DFT results

According to r2SCAN, GeSi5C2 (Pm, #6) (remark: doubtful: the k-mesh, or the interpolation on it, may be too coarse) has an average DOS within approximately ±0.2 eV of the Fermi level of 0.178 states/eV per atom.
At the r2SCAN level, Fe3Al2Ga (P-3m1, #164) (remark: doubtful; without LO-TO splitting) shows a maximum zone-center phonon frequency (no LO-TO splitting) of 338 cm-1.